Computed values

Sr2InSbN4 [C2/m], (100) face, 5.8 Å thin film / WC (remark: doubtful: it includes the strain energy of another functional's geometry) / surface energy: 2.0 J/m2
CdPb [R-3m], (11-20) face, 11.8 Å thin film / MACE-MPA-0 (machine-learned potential) / surface energy: 0.3 J/m2
Rh2O3 [R-3c], (0001) surface, 4.6 Å film / PBEsol / surface energy: 1.4 J/m2
FeCo3B2 [Fmm2], (110) face, 3.6 Å thin film / PET-OMat-S (machine-learned potential) / surface energy: 2.5 J/m2